DFT results

| Formula | Symmetry | Case | measured | Theory | Remark | Result |
|---|---|---|---|---|---|---|
| InGa2AsSb2 | Cm | - | - | r²SCAN | - | average volume per atom 29 A^3/atom |
| Zn3InAlSe6 | R3 | Sb substitutional on Se (next to 1 In and 3 Zn), 1 in 18 | - | HSE | - | calculated largest energy gap near the Fermi level 1.792 eV; calculated electronic gap between occupied and empty levels 0.000 eV |
| Pt2Al3 | - | thin (11-20)-oriented layer, about 8 Å thick | - | GGA-PBEsol | doubtful: the k-mesh, or the interpolation on it, may be too coarse | workfunction 4.8 eV |
| hafnium triselenide | P2_1/m | - | optical gap 1.02 eV (ZrSe3 type, diffuse reflectance spectroscopy) | HSE06+D3(BJ) | - | calculated largest energy gap near the Fermi level 0.986 eV; calculated electronic gap between occupied and empty levels 0.986 eV |
| Ti3RhCo4Ir4 | P2/m | - | - | mBEEF | - | density of states within about 0.4 eV of the Fermi energy 0.602 states/eV per atom; spin polarisation near the Fermi level -23.12 %; highest spin magnetic moment among all atomic sites 1.792 μ_B |
| In5GaNP4As | R3 | - | - | HSE | - | calculated electronic band gap 0.8 eV |
| Mg4Ag5Bi | P4/mmm | (110) surface, 7.1 Å film | - | r²SCAN | - | average nearest-neighbor distance 2.833 Å; slab thickness d between the centres of the outermost atoms 5.156 Å; minimum nearest-neighbour distance 2.763 Å |
| TiTaGe | I4/mmm | (001) surface, 14.1 Å film | - | LDA | - | workfunction 3.9 eV |
| trilead tetraoxide | Pbam | (100)-oriented surface, 17.0 Å film | - | HISS | - | EA 4.3 eV |
| Ir3Pt | I4/mmm | (100) surface, 3.8 Å film | - | HSE | - | calculated electronic band gap 0.0 eV |
| Ag2Cu3In | P3m1 | - | - | SG4 | - | density of states within about 0.4 eV of the Fermi energy 0.318 states/eV per atom |
| Zr3AlN | Cmcm | Sc substitutional on Zr (15-fold site), 1 in 18 | - | r²SCAN | - | a-axis length 3.369 Å; lattice parameter b 11.54 Å; c lattice constant 8.990 Å; avg. dopant–NN distance (2 neighbors) 2.248 Å; change in average atomic volume -0.044 % |